Computed values

formula; theory; remark; energy difference ΔE with respect to the P3m1 phase [meV/atom]
rock-salt SiC; DFT (PBE); doubtful: it includes the strain energy of another functional's geometry; 770.7